DFT results

DFT-r2SCAN predicts that Ni6SiGe (P4/mmm) (-1% uniaxial strain parallel to [100]) has a calculated E_g of 0.00 eV.